Calculated properties

Formula	Symmetry	Case	Theory	a-axis lattice constant [Å]	Lattice parameter c [Å]	Average distance from the dopant site to its 6 nearest neighbors [Å]	Relative change in mean atomic volume [%]
HfTiSe2Te2	P3m1	Sn substituting for Ti, 1 in 4	r2SCAN+D3(BJ)	3.817	12.91	2.812	3.496